Calculated properties

Q: What does r2SCAN give for bulk SiGe (F-43m) in which 0.926% of the germanium sites are occupied by boron (impurity density 2.2×10²⁰ cm⁻³) (ordered alloy, neutral dopants in a periodic supercell, undoped r2SCAN lattice parameters, without SOC) (remark: not checked against measurements)?
A: The theoretical band gap of the undoped host is 0.774 eV.

Q: What does LAK on r2SCAN geometries give for ZnO:Nb (P63mc, [Nb] = 2.6×10²¹ cm⁻³, 6.25% of Zn sites) (periodic dopants in the neutral charge state, lattice vectors of the r2SCAN-relaxed undoped host, spin-orbit effects omitted) (remark: not checked against measurements)?
A: The theoretical band gap of the undoped host is 1.464 eV.

Q: What does HSE06 on r2SCAN geometries give for P63mc 4H-SiC with 2.78% In occupancy of the Si sublattice (1.3×10²¹ cm⁻³) (periodically repeated neutral dopants, h site coordinated by 4 C, r2SCAN lattice constants of the pristine host, site symmetry 3m, no SOC) (remark: not checked against measurements)?
A: The theoretical band gap of the undoped host is 3.137 eV.

Q: What does TASK on r2SCAN geometries give for bulk SiGe (F-43m) in which B substitutes for 6.25% of the Si (N_B = 1.5×10²¹ cm⁻³) (ordered alloy, neutral dopants in a periodic supercell, undoped r2SCAN lattice parameters, without SOC) (remark: not checked against measurements)?
A: The theoretical band gap of the undoped host is 1.105 eV.

Q: What does TASK on r2SCAN geometries give for P63mc 4H-SiC with 2.08% As occupancy of the Si sublattice (1.0×10²¹ cm⁻³) (neutral dopants periodically arranged on quasi-cubic sites (4 C neighbors, symmetry 3m), undoped lattice constants from r2SCAN, SOC omitted) (remark: not checked against measurements)?
A: The theoretical band gap of the undoped host is 2.954 eV.

Q: What does TASK on r2SCAN geometries give for Ga-substituted 3C-SiC (F-43m) at a doping level of 1.5×10²¹ atoms/cm³ (3.12% of C lattice positions) (periodic dopants in the neutral charge state, lattice vectors of the r2SCAN-relaxed undoped host, spin-orbit effects omitted) (remark: not checked against measurements)?
A: The theoretical band gap of the undoped host is 1.990 eV.

Q: What does TASK on r2SCAN geometries give for ZnO:B (P63mc, [B] = 2.6×10²¹ cm⁻³, 6.25% of Zn sites) (periodic dopants in the neutral charge state, lattice vectors of the r2SCAN-relaxed undoped host, spin-orbit effects omitted) (remark: not checked against measurements)?
A: The theoretical band gap of the undoped host is 2.068 eV.

Q: What does LAK on r2SCAN geometries give for Ge (Fd-3m) doped with 0.463 at.% substitutional C (2.0×10²⁰ cm⁻³) (periodic dopants in the neutral charge state, undoped r2SCAN lattice vectors, spin-orbit effects omitted, bottom of the conduction band taken at L) (remark: not checked against measurements)?
A: The theoretical band gap of the undoped host is 0.754 eV.

Task: estimate the HSE06 on r2SCAN geometries result for β-Ga2O3 (C2/m) with Ce on 4.17% of the Ga sites (1.6×10²¹ cm⁻³) (periodic array of neutral dopants, site beside 6 O, at the undoped r2SCAN lattice, site symmetry m, no spin-orbit coupling) (remark: not checked against measurements).
Answer: theoretical band gap of the undoped host 4.149 eV

Task: estimate the HSE06 on r2SCAN geometries result for In2O3 (Ia-3) with Sn on 3.12% of the In sites (9.5×10²⁰ cm⁻³) (periodic array of neutral dopants, site beside 6 O, at the undoped r2SCAN lattice, site symmetry -3, no spin-orbit coupling) (remark: not checked against measurements).
Answer: theoretical band gap of the undoped host 2.587 eV

Task: estimate the HSE06 on r2SCAN geometries result for P63mc 4H-SiC with 2.78% Bi occupancy of the Si sublattice (1.3×10²¹ cm⁻³) (neutral dopants periodically arranged on quasi-cubic sites (4 C neighbors, symmetry 3m), undoped lattice constants from r2SCAN, SOC omitted) (remark: not checked against measurements).
Answer: theoretical band gap of the undoped host 3.137 eV

Task: estimate the TASK on r2SCAN geometries result for P63mc 4H-SiC with 6.25% As occupancy of the Si sublattice (3.0×10²¹ cm⁻³) (neutral dopants periodically arranged on quasi-cubic sites (4 C neighbors, symmetry 3m), undoped lattice constants from r2SCAN, SOC omitted) (remark: not checked against measurements).
Answer: theoretical band gap of the undoped host 2.955 eV

Q: What does TASK on r2SCAN geometries give for Ge-substituted 3C-SiC (F-43m) at a doping level of 3.0×10²¹ atoms/cm³ (6.25% of C lattice positions) (periodic dopants in the neutral charge state, lattice vectors of the r2SCAN-relaxed undoped host, spin-orbit effects omitted) (remark: not checked against measurements)?
A: The theoretical band gap of the undoped host is 1.990 eV and the theoretical gap between the doped cell's filled and empty bands (at the sampled k-points) is 0.771 eV.

Q: What does r2SCAN give for Sb-doped InGaZnO4 (R3m, 11.1% of In sites substituted, 1.4×10²¹ cm⁻³) (host crystal with unmixed Ga and Zn layers at its undoped r2SCAN lattice constants, regularly spaced neutral dopants, without spin-orbit effects) (remark: not checked against measurements)?
A: The theoretical band gap of the undoped host is 1.749 eV and the theoretical gap between the doped cell's filled and empty bands (at the sampled k-points) is 0.925 eV.

Q: What does HSE06 on r2SCAN geometries give for P63mc 4H-SiC with 6.25% B occupancy of the Si sublattice (3.0×10²¹ cm⁻³) (periodically repeated neutral dopants, h site coordinated by 4 C, r2SCAN lattice constants of the pristine host, site symmetry 3m, no SOC) (remark: not checked against measurements)?
A: The theoretical band gap of the undoped host is 3.137 eV.

Task: estimate the HSE06 on r2SCAN geometries result for N-doped Si3Ge (P-4m2, 1.5×10²¹ cm⁻³, 4.17% of Si sites substituted) (ordered alloy, periodic array of neutral dopants, site beside 4 Si, at the undoped r2SCAN lattice, site symmetry m, no spin-orbit coupling) (remark: not checked against measurements).
Answer: theoretical band gap of the undoped host 0.905 eV

Task: estimate the HSE06 on r2SCAN geometries result for Sb-substituted In2O3 (Ia-3, 3.12% of In atoms replaced, dopant density 9.5×10²⁰ cm⁻³) (r2SCAN cell dimensions of the dopant-free crystal, periodic neutral dopants on 6-coordinate sites with O ligands, local point group -3, spin-orbit effects excluded) (remark: not checked against measurements).
Answer: theoretical band gap of the undoped host 2.587 eV

Task: estimate the HSE06 on r2SCAN geometries result for P63mc 4H-SiC with 2.78% Bi occupancy of the C sublattice (1.3×10²¹ cm⁻³) (periodically repeated neutral dopants, h site coordinated by 4 Si, r2SCAN lattice constants of the pristine host, site symmetry 3m, no SOC) (remark: not checked against measurements).
Answer: theoretical band gap of the undoped host 3.137 eV

Q: What does TASK on r2SCAN geometries give for Nb-doped InGaZnO4 (R3m, 11.1% of In sites substituted, 1.4×10²¹ cm⁻³) (layered Ga/Zn ordering, periodically repeated neutral impurities of C_s symmetry, r2SCAN lattice of the pure host crystal, spin-orbit coupling not included) (remark: not checked against measurements)?
A: The theoretical band gap of the undoped host is 2.671 eV.

Q: What does LAK on r2SCAN geometries give for GaN:Ge (P63mc, [Ge] = 2.7×10²¹ cm⁻³, 6.25% of N sites) (periodic dopants in the neutral charge state, lattice vectors of the r2SCAN-relaxed undoped host, spin-orbit effects omitted) (remark: not checked against measurements)?
A: The theoretical band gap of the undoped host is 2.704 eV.

Q: What does LAK on r2SCAN geometries give for the P42/mnm phase of SnO2 containing 1.1×10²¹ tantalum atoms per cm³ in place of 4.17% of its tin atoms (periodic dopants in the neutral charge state, lattice vectors of the r2SCAN-relaxed undoped host, spin-orbit effects omitted) (remark: not checked against measurements)?
A: The theoretical band gap of the undoped host is 2.197 eV.

Task: estimate the HSE06 on r2SCAN geometries result for P-4m2 Si3Ge with 7.5×10²⁰ As atoms/cm³ occupying 2.08% of the Si positions (ordered alloy, periodic array of neutral dopants, site beside 2 Si and 2 Ge, at the undoped r2SCAN lattice, site symmetry mm2, no spin-orbit coupling) (remark: not checked against measurements).
Answer: theoretical band gap of the undoped host 0.908 eV

Task: estimate the TASK on r2SCAN geometries result for ZnO:In (P6₃mc) with [In] = 5.9×10²⁰ cm⁻³ (1.39% of Zn sites) (periodic dopants in the neutral charge state, lattice vectors of the r2SCAN-relaxed undoped host, spin-orbit effects omitted) (remark: not checked against measurements).
Answer: theoretical band gap of the undoped host 2.066 eV

Q: What does LAK on r2SCAN+rVV10 geometries give for 2H-MoS2 (P63/mmc) with 6.25% of the S atoms replaced by N (2.3×10²¹ cm⁻³) (layered bulk, neutral dopants in a periodic supercell, undoped r2SCAN+rVV10 lattice parameters, without SOC) (remark: not checked against measurements)?
A: The theoretical band gap of the undoped host is 1.080 eV.